Computed values

[DFT-r2SCAN] tetragonal Mg3Sc4Hf in #123, (110) face, 6.8 Å film: mean distance to the nearest neighbour = 3.069 Å, distance between the film's outermost nuclei = 4.561 Å, shortest distance between two atoms = 2.910 Å
[DFT (LDA)] cubic MgCu2In in #225, (110) face, 8.9 Å film (remark: doubtful): density of states within about 0.2 eV of the Fermi level = 0.299 states/eV per atom
[r2SCAN+rVV10+SOC] tetragonal Mg6LaSc in #123, Nb(Sc) center, 1 in 4 (remark: doubtful: it includes the strain energy of another functional's geometry): substitution energy = 1.84 eV
[DFT-PBEsol] cubic CsVF3 in #221, neutral H(i) center, 30-atom cell, from the pure elements: defect formation energy = 1.68 eV
[DFT (LDA)] Y2Sc5InN8 in P4/mmm: calculated gap between filled and empty levels = 0.145 eV
[TASK] orthorhombic IrIn2O6 in #58, (001) face, 17.4 Å film: work function = 4.68 eV
[PBEsol+D3(BJ)] monoclinic Mg2Cd3Se2Te3 in #8, (010) face, 8.9 Å film: electron affinity = 3.86 eV
[DFT (LDA)] tetragonal TaRh2Al in #139, (100) face, 10.1 Å film: calculated band gap = 0.00 eV
[DFT-r2SCAN] Ba3SnN in Pm-3m, neutral N vacancy, 40-atom cell, from the pure elements: defect formation energy = -1.15 eV
[PET-OMat-S (machine-learned potential)] monoclinic Cu2SiTe3 in #8, neutral Cu(Si) center, 30-atom cell, from the pure elements: defect formation energy = -0.03 eV
[DFT (LDA)] Ca3Mg5C16 in Fmmm (remark: doubtful: it includes the strain energy of another functional's geometry): energy of formation = 0.41 eV/atom
[HSE12s] tetragonal Pd2AgGa in #123, (110) face, 8.2 Å film (remark: doubtful): work function = 4.55 eV